formula  space group  system  theory  remark  result
the gas-phase dissociative electron attachment e⁻ + AlMeBr2 → AlMeBr⁻ + Br  -  -  CCSD(T)//ωB97X-D3(BJ)  not checked against measurements  thermochemical threshold Eth(0 K) 2.67 eV
the reaction Cu(hfac)2* → Cu(CF3C(O)CC(CF3)O)(hfac)* + H* on Al-terminated θ-CuAl2(001) precovered with 1.1 hfac per nm²  -  1.83 nm² cell, hfac: hexafluoroacetylacetonate  rev-vdW-DF2  the surface itself rearranges; the layer rearranges into a higher form than its reference, and a lower one may exist  r(C···H) of the scissile bond in the transition structure 1.92 Å; abs(ν_imag) at the TS, rigid slab 885 1/cm; net Bader charge of the adsorbate at the transition state -5.58 e; ZPE correction to the forward barrier -0.26 eV
amorphous Al2O3 with 7.2 OH per nm²  -  reaction O-[C3H9Si]* + MoF6 → O-MoF5* + [C3H9Si]F at a full inhibitor layer of (dimethylamino)trimethylsilane (bound by SiMe3(NMe2) + H* → SiC3H9* + C2H7N; 2.7 per nm²), 1.11 nm² cell, gas at 10 Pa  transition-state theory on optB88-vdW//r²SCAN+rVV10  not checked against measurements; one patch of a glass that a learned potential made; the slab has a lower form; with estimated vibrations  Arrhenius activation energy of the surface reaction starting from the adsorbed state at 400 °C 1.11 eV; log10 of the surface reaction rate constant relative to the adsorbed state, k in s⁻¹, T = 400 °C 2.0; log10(k_rev/s⁻¹) at 400 °C 0.8; log10 of the reaction probability at 400 °C -9.7
an O vacancy with added H and F near the interface of amorphous Al2O3 on amorphous InGaZn4O7  -  0.1 Å into the amorphous Al2O3 from interface 1  HISS  one site in one model; not checked against measurements  binding energy (positive if bound) relative to a free H atom and a free F atom (Fermi level at the CBM of amorphous InGaZn4O7) 8.74 eV
CH3CH2CHCH2(a) → CH3CHCHCH2(a) + H(a) on the Ru(10-11) facet  -  -  rev-vdW-DF2  -  r(C···H) of the scissile bond in the transition structure 1.40 Å; abs(ν_imag) at the TS, rigid slab 465 1/cm; net Bader charge of the adsorbate at the transition state -0.27 e; ZPE correction to the forward barrier -0.11 eV
beta-Si3N4  P63/m  Ta on Si's site, charge 0, spin 1/2, about Cs symmetry, nucleus: Si with 4 N at 1.69 to 1.77 Å, 2.97 Å from the atom with the most spin  PBEsol on HSE06 geometries  the isotropic part lacks core polarization  ²⁹Si Fermi contact term -48.4 MHz; anisotropic ²⁹Si hyperfine constant b (A∥ = a + 2b) -1.16 MHz
Al2SiO5/GaN(0001)  -  O atom (bonded to 1 Si at 1.66 Å and 1 Al at 1.71 Å with an angle of 145°; 1.2 Å into the amorphous Al2SiO5 from the interface at the N face (000-1) of GaN) in a stack  DFT-HSE06  one small model of the interface  IAO atomic charge of oxygen in the electronic ground state -0.92 e
Rh-Ga compound Rh2Ga9  P2_1/c  r2SCAN-relaxed structure, b < a < c  PBEsol + Boltzmann transport with a constant mean free path  not checked against measurements  transverse ordinary magnetoresistance Δρ/ρ0 (three-axis mean, B × mean free path = 100 T·nm) 3.8 %; transverse ordinary magnetoresistance Δρ/ρ0 (three-axis mean, B × mean free path = 1000 T·nm) 69 %; orbital magnetoresistance with field parallel to current (average of three axes, B times mean free path = 100 T nm) 1.9 %; orbital magnetoresistance with field parallel to current (average of three axes, B times mean free path = 1000 T nm) 29 %